First-principles data

WTe2, neutral tungsten vacancy in a sheet, 36-atom cell by DFT (PBEsol) -> calculated largest gap near EF 0.488 eV, calculated HOMO-LUMO gap 0.000 eV
beta-Li2SO4 (P2_1/c) by DFT (PBEsol) (remark: doubtful) -> hole conductivity effective mass (directional harmonic mean) 6.416 m0
Ni4Co2P3 (Amm2) by LAK (remark: doubtful: it includes the strain energy of another functional's geometry) -> enthalpy of mixing ΔH_mix from the P-62m end members Ni2P and Co2P 2.333 meV/atom
Cd3SeTe2 (I-4m2) by MACE-MPA-0 (machine-learned potential) -> atomic volume 34.5 Å³/atom
NaCl, slab model of the (110) surface, about 8 Å thick, with Li for the outermost Na by PBE+rVV10L -> electron affinity (EA) 2.43 eV
Ga2NP (R3m), germanium dopant on a phosphorus site, 1 in 7 by DFT (PBE) (remark: doubtful: it includes the strain energy of another functional's geometry) -> ΔE_sub 1.84 eV
HfSnTe3S (Pm) by DFT (LDA) -> density of states within about 0.4 eV of the Fermi energy 0.318 states/eV per atom
Hf3Zr3N4 (Cm) by PW91 -> atomic volume 14.4 Å³/atom
AlGa5As6 (R3), carbon dopant on an arsenic site (site 4 of 4), 1 in 12 by WC (remark: doubtful: it includes the strain energy of another functional's geometry) -> ΔE_sub 2.37 eV
zinc-blende AlP (F-43m) by DFT (PBE) -> atomic volume 20.9 Å³/atom
Cu2S3O12 (R-3), zinc dopant on a copper site (site 2 of 2), 1 in 4 by DFT (PBE) -> unit cell dimension a 8.278 Å, c 22.47 Å, mean dopant–neighbour distance over the 6 closest atoms 2.104 Å, volume change per atom -1.083 %
Ti2Zn, (001) film, about 11 Å thick by DFT (PBEsol) -> density of states within about 0.2 eV of the Fermi energy 1.355 states/eV per atom
CeTh2O6 (Immm), neutral oxygen vacancy (next to 2 Ce and 2 Th), 36-atom cell, from the pure elements by r2SCAN+D3(BJ)-ATM (remark: doubtful: it includes the strain energy of another functional's geometry) -> energy of formation 4.33 eV
diamond-cubic Ge, substitutional gallium, 1 in 32 by GFN1-xTB (tight binding) -> density of states within about 0.4 eV of the Fermi energy 0.187 states/eV per atom
GaInO3 (R-3) by revPBE (remark: doubtful: it includes the strain energy of another functional's geometry) -> formation energy from the elements -1.48 eV per atom
beta-PtI2 (P21/c), (001) surface, 13.6 Å film by DFT (PBEsol) -> γ_surf 0.46 J m⁻²
TaNbO5 (Pmc21) by DFT (PBEsol) -> enthalpy of mixing ΔH_mix from the Pbam end members Ta2O5 and Nb2O5 1.175 meV/atom
Ni2Pt2GeSi (P3m1), (11-20) face, 3.9 Å film by DFT (PBEsol) -> density of states within about 0.2 eV of the Fermi energy 0.678 states/eV per atom
Cu3Ni2 (C2/m) by DFT (PBEsol) (remark: doubtful) -> density of states within about 0.2 eV of the Fermi energy 0.736 states/eV per atom
TaNbC2 (P4/mmm) by DFT (LDA) -> lowest zone-centre optic mode frequency (negative when imaginary) 187.1 cm^-1
GaInSe2 (P4/mmm) by DFT (PBEsol) -> unit cell dimension a 3.988 Å, c 5.617 Å
NbTa2Ge6, slab model of the (001) surface, about 14 Å thick ({0001} on the underlying hexagonal axes) by DFT (PBE) -> unit cell dimension a 5.000 Å, b-axis lattice constant 8.659 Å, average nearest-neighbor distance ⟨dNN⟩ 2.623 Å, thickness t measured between outermost atomic centres 11.80 Å
Al2S3 (R-3c), (10-10) face, 3.5 Å film by hybrid DFT (HSE06) -> electron affinity (EA) 2.95 eV
ScCo2Si2 (I4/mmm), (100) surface, 5.6 Å film by DFT (PBEsol) -> γ_surf 2.56 J m⁻²